Simulation summary

Ga6Al2P3As5 in Pm, neutral As-on-Al antisite (site 2 of 2), 32-atom cell, from the pure elements / mBEEF (remark: doubtful: it includes the strain energy of another functional's geometry) / defect formation enthalpy ΔHf: 2.9 eV